Calculated properties

Within DFT (r2SCAN), melilite-type Y₂Be₂SiO₇ is found to have a theoretical energy gap of 5.91 eV.
Within DFT (r2SCAN), Li₃Ba₃Zn₂P₂ [R3m] is found to have a density of 3.98 g/cm³ and an E_coh per atom of 2.75 eV/atom.
SmLu2Pd2 [Cmmm] was studied in DFT (r2SCAN), where its mean atomic volume equals 23.2 A^3/atom.
strained Al₄₃Ga₅N₄₈:Si with ε = −1.5% was studied in our DFT code (r2SCAN, Freysoldt), where its depth of the (+/−) level equals -0.112 eV, its effective U equals 0.334 eV and its E_opt equals 1.29 eV.
Within VASP (PBEsol with hybrid band edges), BP incorporating 40% BAs and 10^18.5 beryllium atoms per cm³, grown at 900 °C with anion share 0 under a hydrogen pressure of 10^−3 bar and subsequently heat-treated at 575 °C is found to have a decimal logarithm of the hole number density per cubic centimetre of 18.27 and a thermodynamic supersaturation of -0.102 eV.
Within VASP (PBEsol with hybrid band edges), WSe₂ grown at 1000 °C (anion share 0.1) with Ta at a doping level of 10^18 cm⁻³ (remark: an upper limit) is found to have a log10 of the number of compensating elementary charges per cm³ of 12.
Within DFT (PBE), Ba₃BiO [Pm-3m] is found to have a ΔH_f of -1.49 eV/atom.
Ag deposited on +2%-strained Ag(100) at 290 K and 0.5 ML/s was studied in PBE hop and exchange barriers with kinetic Monte Carlo, where its fraction of atoms that exchange places with seed atoms equals 0.0 %.
NiIrGaGe [R3] was studied in DFT (r2SCAN), where its ΔH_f equals -0.33 eV/atom.
Within r2SCAN+rVV10, kesterite silver zinc tin sulfide is found to have a ΔH_f of -0.48 eV/atom.
Within DFT (r2SCAN), a (001)-oriented surface of CaFeIrSi₂ [I-4m2] (alternative slab cut, spin polarization off) is found to have a surface energy of 1.38 J/m2.
Within PET-MAD corrected by r2SCAN, by classical dynamics, CsLiY₂O₄ [R3m] (element: Li, temperature: 600, vacancies: 2) is found to have a log₁₀ D_tr of Li (or upper bound) at 600 K for a vacancy fraction of 2% on its sublattice (classical MD, DFT-corrected potential) of -5.21 cm²/s, a log Li-ion conductivity (or upper bound) at 600 K with 2% Li vacancies of -0.69 log₁₀ of S/cm and an E_a for Li diffusion (2% Li-site vacancies, DFT-corrected MLIP-MD) of 0.24 eV.
Within DFT (r2SCAN), Li2BaO2 [C2/c] is found to have a theoretical energy gap of 3.48 eV.
CoNiGe2 [Pmn21] was studied in DFT (r2SCAN), where its ΔH_f equals -0.18 eV/atom.
Ba₂CaAl₂Ge₂ [Immm] was studied in DFT (PBE), where its net magnetic moment μ equals 0.00 μ_B/atom.
cubic CsHgCl₃ [Pm-3m] was studied in hybrid DFT (HSE06), where its theoretical minimum direct band gap equals 2.01 eV.